First-principles data

Within HSE06@PBE, orthorhombic Al2GaP3 (Imm2) is found to have a calculated energy band gap of 2.28 eV.